Calculated properties

With r2SCAN+DMFT at 600 K with a fixed double counting, paramagnetic, with an assumed rate for phonons, we obtain for FeZn$_{3}$ (P6$_{3}$/mmc, hexagonal) (double counting: fixed, bands: r2scan, kelvin: 600) a resistivity at 600 K by DMFT of 119 μΩ cm. Calculations on CuCo$_{3}$O$_{6}$ (C2/m, monoclinic) (double counting: following, bands: r2scan, kelvin: 600) with r2SCAN+DMFT at 600 K, paramagnetic, with an assumed rate for phonons yield a resistivity at 600 K by DMFT of 861 μΩ cm. With r2SCAN+DMFT at 600 K with a fixed double counting, paramagnetic, with an assumed rate for phonons, we obtain for Fe3Al (Fm-3m) (double counting: fixed, bands: r2scan, kelvin: 600) a resistivity at 600 K by DMFT of 201 μΩ cm and a paramagnet's Seebeck coefficient at 600 K by DMFT of -26 μV/K. With r2SCAN+DMFT at 600 K with a fixed double counting, paramagnetic, with an assumed rate for phonons, we obtain for ThMn$_{3}$CoP$_{12}$ (R$\bar{3}$, rhombohedral) (double counting: fixed, bands: r2scan, kelvin: 600) a resistivity at 600 K by DMFT of 246 μΩ cm. Calculations on Ruddlesden-Popper Ba$_{2}$RuO$_{4}$ (double counting: following, bands: r2scan, kelvin: 600) with r2SCAN+DMFT at 600 K, paramagnetic, with an assumed rate for phonons yield a resistivity at 600 K by DMFT of 292 μΩ cm. Calculations on Ti$_{2}$MnCo$_{3}$Sb$_{3}$ (Imm2, orthorhombic) (double counting: fixed, bands: r2scan, kelvin: 600) with r2SCAN+DMFT at 600 K with a fixed double counting, paramagnetic, with an assumed rate for phonons yield a resistivity at 600 K by DMFT of 615 μΩ cm and a Seebeck coefficient at 600 K by DMFT of -41 μV/K. With r2SCAN+DMFT at 600 K with a fixed double counting, paramagnetic, with an assumed rate for phonons, we obtain for CoPt (Pmma, orthorhombic) (double counting: fixed, bands: r2scan, kelvin: 600) a resistivity at 600 K by DMFT of 44 μΩ cm. Calculations on Mn$_{4}$Fe$_{3}$ (P6/mmm, hexagonal) (double counting: fixed, bands: r2scan, kelvin: 600) with r2SCAN+DMFT at 600 K with a fixed double counting, paramagnetic, with an assumed rate for phonons yield a resistivity at 600 K by DMFT of 102 μΩ cm and a Seebeck coefficient at 600 K by DMFT of -7 μV/K. Calculations on La$_{2}$Ir$_{2}$O$_{7}$ (Fd$\bar{3}$m, cubic) (double counting: following, bands: r2scan, kelvin: 600) with r2SCAN+DMFT at 600 K, paramagnetic, with an assumed rate for phonons (remark: with mostly assumed scattering) yield a resistivity at 600 K by DMFT of 421 μΩ cm. Calculations on YFe$_{3}$ (R$\bar{3}$m, rhombohedral) (double counting: fixed, bands: r2scan, kelvin: 600) with r2SCAN+DMFT at 600 K with a fixed double counting, paramagnetic, with an assumed rate for phonons yield a resistivity at 600 K by DMFT of 116 μΩ cm. With r2SCAN+DMFT at 600 K with a fixed double counting, paramagnetic, with an assumed rate for phonons, we obtain for Fe$_{6}$GeTe$_{6}$S$_{2}$ (C222, orthorhombic) (remark: with mostly assumed scattering) a resistivity at 600 K by DMFT of 345 μΩ cm and a paramagnet's Seebeck coefficient at 600 K by DMFT of 23 μV/K. With r2SCAN+DMFT at 600 K with a fixed double counting, paramagnetic, with an assumed rate for phonons, we obtain for V$_{2}$MnCo$_{2}$NiSb$_{3}$ (Imm2, orthorhombic) (double counting: fixed, bands: r2scan, kelvin: 600) a resistivity at 600 K by DMFT of 479 μΩ cm and a Seebeck coefficient at 600 K by DMFT of -123 μV/K.